Within DFT-r2SCAN, Ca4Ir (space group Pm-3m) is found to have a lattice constant a of 5.594 Å.

Within AM05, the (101) surface of RhPd5 (space group P4/mmm) (8.0 Å film) is found to have a density of states within about 0.2 eV of the Fermi level of 2.245 states/eV per atom.

tetragonal ordered Sn0.25Ge0.75 (space group I-42d) was studied in DFT-r2SCAN, where its lattice constant a equals 5.914 Å and its lattice constant c equals 11.74 Å.

Within DFT-r2SCAN, Ti6TaIn5 (space group Cmmm) is found to have a lattice constant a of 4.321 Å, a lattice constant b of 13.17 Å and a lattice constant c of 7.890 Å.

a (10-10)-oriented trigonal Pd2Au3CuSn6 surface (space group P-3m1) (film 3.6 angstroms in thickness) was studied in r²SCAN+SOC, where its work function equals 4.5 eV.

monoclinic ordered Sc2Ni3Sn1.5Ge0.5 (space group Pm) was studied in MACE-MPA-0 (machine-learned potential), where its bulk modulus equals 117 GPa.

Bi substituting for Te (site 4 of 6) in BeHg2Te3 (space group P3m1) (1 in 24) was studied in DFT-PBEsol (remark: doubtful: the moment doesn't fit the electron count, so bands are partly filled on this k-mesh), where its net spin moment of the cell equals 0.685 μB and its largest spin moment on one atom equals 0.074 μB.

cubic ZrPtNi4 (space group F-43m) was studied in DFT-HSE06, where its density of states within about 0.4 eV of the Fermi level equals 0.552 states/eV per atom, its shear modulus (Hill average) equals 97.26 GPa, its Young's modulus (Hill average) equals 253.6 GPa, its elastic constant C11 equals 341.1 GPa, its elastic constant C12 equals 153.0 GPa and its elastic constant C44 equals 99.46 GPa.

A neutral missing Hf atom in hexagonal Hf3Zr3In (space group P6_3/m) (pure-element reservoirs, 28-atom supercell) was studied in r²SCAN+SOC (remark: doubtful: it includes the strain energy of another functional's geometry), where its formation energy equals 2.3 eV.

A neutral missing As atom in monoclinic K2AuAsS4 (space group P2_1/m) (pure-element reservoirs, 32-atom supercell) was studied in DFT-HSE06 (remark: doubtful: it includes the strain energy of another functional's geometry), where its formation energy equals 2.4 eV.

Within r²SCAN+D3(BJ), a two-dimensional structure of monoclinic ordered MoSe1.5Te0.5 (space group P2/m) (3 monolayers) (remark: doubtful) is found to have an ionization potential of 5.2 eV.

Within DFT-HSE06, Ni substituting for Si in Zr2Si (space group I4/mcm) (1 in 8) is found to have a substitution energy of 2.4 eV.

a (110)-oriented cubic AuBi surface (space group Fm-3m) (film 6.2 angstroms in thickness) was studied in DFT-HSE06, where its theoretical band gap equals 0.0 eV.

rhombohedral Cr2GaC (space group R-3m) was studied in DFT-PBEsol, where its lattice constant a equals 2.837 Å and its lattice constant c equals 18.86 Å.

TaV2Si6 (space group C222) was studied in HSEsol, where its density of states within about 0.4 eV of the Fermi level equals 0.290 states/eV per atom.

Within DFT-PBEsol, a (010)-oriented monoclinic AgZnGaTe3 surface (space group Cm) (film 4.3 angstroms in thickness) is found to have a surface energy of 0.3 J/m2.

Within PET-OMat-S (machine-learned potential), triclinic Ni2Cu13 (space group P-1) is found to have a bulk modulus of 152 GPa.

Neutral antisite Al on the Ga sublattice (site 1 of 4) in rhombohedral In2Ga4AlAs7 (space group R3m) (56-site supercell) was studied in DFT-HSE06, where its mean outward shift of the defect site's first shell of neighbours equals -0.004 Å and its largest shift of a host atom equals 0.005 Å.

monoclinic ZrTi4Mn (space group C2/m) was studied in DFT-HSE06, where its theoretical band gap equals 0.0 eV.

Within DFT-PBEsol, a (10-10)-oriented beta-TeO3 surface (film 4.3 angstroms in thickness) (remark: doubtful: the cells may differ in a second way, such as a distortion that only some of them made, so their differences needn't come from the stated change) is found to have an electron affinity of 7.4 eV.

Br substituting for Cl (next to 2 Cd and 2 Sr) in SrPbCdO2Cl2 (space group Cm) (1 in 8) was studied in r²SCAN+rVV10, where its theoretical widest gap near the Fermi level equals 3.300 eV and its theoretical gap between filled and empty levels equals 3.300 eV.

Within MS-B86bl, the (110) surface of CoPtSi (space group F-43m) (9.6 Å film) is found to have a work function of 4.8 eV.

Within DFT-PBEsol, a (11-20)-oriented rhombohedral Co3PtPd surface (space group R3m) (film 9.2 angstroms in thickness) is found to have a work function of 4.7 eV.

Within DFT-HSE06, a substitutional Zr impurity at the Sc site in orthorhombic Sc2Pt5Ge (space group Pbam) (on 1 of 8 sublattice sites) is found to have a substitution energy of 0.8 eV.